At the optB86b-vdW level, a parallel bilayer of WS2 sliding from AbA BcB to AbA CaC stacking (under a vertical pressure of 0.5 GPa, sites lettered from the bottom, anions in capitals) (remark: not checked against measurements) shows a unit-cell parameter frozen at the single-layer value of 3.168 Å, a change in the vacuum-to-vacuum electric potential difference, top minus bottom of 130.8 mV, a switchable 2D sheet polarization (half the size of the change in dipole per area normal to the plane) of 0.579 pC/m, a monolayer 2D elastic constant C11 of 151.2 N/m and a monolayer 2D elastic constant C12 of 31.5 N/m. At the ωB97X-D3(BJ) level, the gas-phase reaction between SiHCl3 and CH3 yielding SiCl3 and CH4 by abstraction shows an entropy change from separated reactants to the transition state on the doublet potential energy surface at 298 K and 1 bar of -117.1 J/(mol K) and a vibrational zero-point component of Δ‡H on the doublet PES referenced to the separated reactants of 0.4 kJ mol⁻¹. At the transition-state theory on rev-vdW-DF2//r2SCAN+rVV10 level, the reaction [S]* + Hf(OiPr)4 → OiPr* + [S]Hf(OiPr)3* (Hf(OiPr)4 = tetraisopropoxohafnium) at a full inhibitor layer of butanethiol (bound by BuSH → C4H9* + S* + ½ H2; 2.7 per nm²) on bare W(110) (1.48 nm² cell, gas at 10 Pa) (remark: not checked against measurements; an unconfirmed saddle; its electronic state is in doubt; with estimated vibrations) shows a log10 of the first-order rate constant for reaction of the adsorbed species, in s⁻¹, at 250 °C of -0.3. According to HSE06 on r2SCAN geometries, a Zn atom (bonded to 4 O; 2.95 Å from the defect) at an O vacancy holding one H (charge +1; as H on metal; the missing O was bonded to 1 In, 1 Ga and 2 Zn; nearest metals Ga at 1.7 Å, Zn at 2.1 Å, Zn at 2.3 Å, In at 2.8 Å and Ga at 3.5 Å) in a-In–Ga–Zn–O with cation ratio In:Ga:Zn = 1:3:2 (remark: such values missed their lab check; a learned potential made the glass) has a ⁶⁷Zn C_Q of 18.3 MHz. According to RPBE//rev-vdW-DF2, the surface reaction SiH3Cl* → SiH3* + Cl* on the Ni-terminated δ-Ni2Si(100) surface (axes b < a < c) (remark: not checked against measurements) has a reaction energy E_rxn, non-interacting separate adsorbates of -0.43 eV. At the HSE06 hybrid DFT level, oxygen-site nitrogen (NO) in monoclinic HfO2 in No. 14 (O site with Hf coordination number 3 and average bond distance 2.08 Å, supercell moment 1 μB for charge 0, 0 μB for charge -1, metastable atomic arrangement for charge -1) (remark: one charge is never the lowest (negative U)) shows a ΔQ (0/-1) of 2.81 amu^½ Å and a largest atom displacement on changing charge state, 0/-1 of 0.13 Å. According to r2SCAN-D4//ωB97X-D3(BJ), the reaction W(CO)4(PH3)(g) + e⁻ → W(CO)3(PH3)⁻(g) + CO⁺(g) + e⁻ (remark: not checked against measurements) has a thermodynamic energy threshold E_thr at 0 K of 14.31 eV. According to HSE06 on r2SCAN+rVV10 geometries, an anti-aligned PtSe2-on-SnS2 bilayer in the AbC AcB registry (site letters run upward, cations lowercase and anions uppercase, layers constrained to equal in-plane lattice constants) (remark: not checked against measurements) has an E_VBM(Γ) − E_vac (top side) of -6.057 eV, a projected weight of the highest-energy valence band state on layer 1 from the bottom of 0.00 %, a projected weight of the highest-energy valence band state on layer 2 from the bottom of 100 %, a CBM at M vs. vacuum (top surface) of -4.944 eV, a CBM weight on layer 1 from the bottom of 96 % and a CBM weight on layer 2 from the bottom of 4 %.